Calculated properties

[DFT (PBEsol)] HfPdNi2Si4 (Pm): formation energy = -0.55 eV per atom
[hybrid DFT (HSE06)] ZrIr2Pt (P4/mmm): formation energy = -1.02 eV per atom
[hybrid DFT (HSE06)] Li4LuSc3Te8 (C2/m): formation energy = -1.38 eV per atom
[DFT (LDA)] Al2GaC (R-3m) (remark: doubtful: it includes the strain energy of another functional's geometry): formation energy = 0.00 eV per atom
[MS0] TaBiO4 (I41/amd): formation energy = -2.16 eV per atom
[DFT (PBEsol)] PtKO6I (P312): formation energy = -0.87 eV per atom
[MACE-MPA-0 (machine-learned potential)] HfMnIrSn (F-43m): formation energy = -0.40 eV per atom
[hybrid DFT (HSE06)] AgKGe2H6 (Pm): formation energy = 0.07 eV per atom
[DFT (r2SCAN)] WNb3O6 (R3): formation energy = -2.21 eV per atom
[DFT (r2SCAN)] Cu2SrGeS4 (I-42m): formation energy = -0.91 eV per atom
[DFT (r2SCAN)] Al2YLa3O9 (P3m1): formation energy = -3.22 eV per atom
[DFT (LDA)] Ti4Mn3Rh (P4/mmm) (remark: doubtful: it includes the strain energy of another functional's geometry): formation energy = -0.45 eV per atom